SCAN predicts that tetragonal Pr2AuO4 in I4/mmm has a net moment of 0.55 μB/atom.
PBE+U gives tetragonal NaLuCo2F8 in I422 a net moment of 0.00 μB/atom.
PBE+U predicts that tetragonal Ca3VRuO7 in I4mm has a net moment of 0.00 μB/atom.
GGA-PBEsol predicts that YMn2Sb2 in P-3m1 has a net moment of 0.00 μB/atom.
GGA-PBEsol gives CaCu5-type LaCo5 in P6/mmm a net moment of 1.18 μB/atom. Measurements on LaCo5 (P6/mmm) find a saturation moment per atom of 1.18 μB (CaCu5 type, 4.2 K).
GGA-PBEsol predicts that rhombohedral MgNiTi2O6 in R3 (at 7.5 GPa) has a net moment of 0.20 μB/atom.
PBE+U predicts that LiCoMn3O8 in R-3m has a net moment of 0.69 μB/atom.
r²SCAN predicts that NbCrSe2 in P-6m2 (remark: not the ground state) has a net moment of 1.09 μB/atom.
GGA-PBEsol gives rhombohedral AsMn2SbO6 in R3m (-1.5% biaxial strain in the (0001) plane) a net moment of 0.80 μB/atom.
GGA-PBE gives tetragonal GdCo4B4 in P42/nmc (+1.2% uniaxial strain along [110]) a net moment of 0.80 μB/atom.
TPSS gives NiO in Fm-3m (+0.75% biaxial strain in the (001) plane) (remark: not the ground state) a net moment of 0.98 μB/atom.
PBE+U gives tetragonal K2Mn4O9 in P42/m a net moment of 0.80 μB/atom.
r²SCAN predicts that monoclinic MgScV3O8 in Cc has a net moment of 0.31 μB/atom.
vdW-DF-cx predicts that trigonal Hf3V2S2Se8 in P3m1 has a net moment of 0.14 μB/atom.
GGA-PBEsol gives MnCoB8 in P2/m (+3% biaxial strain in the (001) plane) a net moment of 0.07 μB/atom.
r²SCAN predicts that cubic Mn3ZnN in Pm-3m has a net moment of 1.79 μB/atom.
GGA-PBEsol gives Li2CoGeO4 in P2/m a net moment of 0.38 μB/atom.
GGA-PBEsol gives orthorhombic VWO5 in Amm2 a net moment of 0.10 μB/atom.
LDA gives trigonal Co3Pt4Sn4 in P3m1 a net moment of 0.03 μB/atom.
GGA-PBEsol predicts that tetragonal La2FeAlO6 in P4/mmm (at 5 GPa) (remark: doubtful) has a net moment of 0.24 μB/atom.
LDA gives tetragonal BaCr2As2 in I4/mmm a net moment of 0.00 μB/atom.
GGA-PBEsol gives body-centered cubic Ni a net moment of 0.54 μB/atom. Experimentally, Ni (bcc, Im-3m) has a saturation moment per atom of 0.52 μB (film under 3.5 nm thick on GaAs(001)).
LDA predicts that monoclinic Li2FeCoO4 in P2/m has a net moment of 0.12 μB/atom.
GGA-PBEsol gives tetragonal TiVO4 in P-421m (+1% uniaxial strain along [110]) a net moment of 0.17 μB/atom.